DFT results

- FeB-type TiSi (Pnma, no. 62), +3% uniaxial strain along [010], other dimensions held: MACE-MPA-0 (machine-learned potential) E(ε) − E(0) 10.12 meV/atom, uniaxial normal stress (compression negative) 7.131 GPa
- spinel-type Fe2AlO4, +1.5% biaxial strain in the (111) plane: PBEsol (remark: doubtful) E(ε) − E(0) 3.930 meV/atom
- GeSi5N8 (R-3m), +1.5% biaxial strain in the (0001) plane: PBEsol E(ε) − E(0) 8.692 meV/atom, ⟨σ_∥⟩ (tension positive) 10.78 GPa
- white tin (Sn), +0.5% biaxial strain in the (110) plane: PET-OMat-S (machine-learned potential) E(ε) − E(0) 0.373 meV/atom, ⟨σ_∥⟩ (tension positive) 0.383 GPa
- Y2MnCoO6 (P-6m2), -2% biaxial strain in the (11-20) plane: SevenNet-l3i5 (machine-learned potential) (remark: not the ground state) E(ε) − E(0) 5.910 meV/atom, ⟨σ_∥⟩ (tension positive) -3.844 GPa
- ZrTi3O8 (C222), +2% uniaxial strain along [001], other dimensions held: rigid-ion Morse (force field) E(ε) − E(0) 4.993 meV/atom, uniaxial normal stress (compression negative) 6.429 GPa
- TiV4Si3 (I4/mcm, no. 140), +3% biaxial strain in the (001) plane, other dimensions held: PBE E(ε) − E(0) 32.17 meV/atom, ⟨σ_∥⟩ (tension positive) 11.97 GPa
- CoNi4Si10 (R-3m, no. 166), -0.75% uniaxial strain along [0001]: GFN1-xTB (tight binding) E(ε) − E(0) 0.145 meV/atom, uniaxial normal stress (compression negative) -0.625 GPa
- InGaAlSb3 (Imm2), +3% shear strain between [010] and [100]: PET-OMat-S (machine-learned potential) E(ε) − E(0) 1.498 meV/atom, shearing stress 0.486 GPa
- Sn3S5Se (P3m1, no. 156), +1.5% uniaxial strain along [0001]: SevenNet-l3i5+D3(BJ) (machine-learned potential) E(ε) − E(0) 0.396 meV/atom, uniaxial normal stress (compression negative) 0.338 GPa
- Cu2CoSnSe4 (Fmm2, no. 42), -3% uniaxial strain along [001]: MACE-MPA-0 (machine-learned potential) E(ε) − E(0) 1.726 meV/atom, uniaxial normal stress (compression negative) -0.743 GPa
- ScSn3Si4 (Pm-3m, no. 221), -1.5% biaxial strain in the (001) plane: PET-OMat-S (machine-learned potential) E(ε) − E(0) 6.217 meV/atom, ⟨σ_∥⟩ (tension positive) -3.200 GPa
- ordered Sn0.375Si0.125Ge0.5 (Cm, no. 8), +1% biaxial strain in the (001) plane, other dimensions held: PBE E(ε) − E(0) 1.792 meV/atom, ⟨σ_∥⟩ (tension positive) 1.118 GPa
- Sn4PtSe10 (P-3m1, no. 164), +1% uniaxial strain along [11-20]: r²SCAN+rVV10 E(ε) − E(0) 0.824 meV/atom, uniaxial normal stress (compression negative) 0.993 GPa
- B1 CaO, +1% biaxial strain in the (001) plane: PBE E(ε) − E(0) 1.714 meV/atom, ⟨σ_∥⟩ (tension positive) 2.127 GPa
- Fe2CoNi (P2/m, no. 10), -2% uniaxial strain along [010]: EAM (force field) E(ε) − E(0) 1.837 meV/atom, uniaxial normal stress (compression negative) -2.494 GPa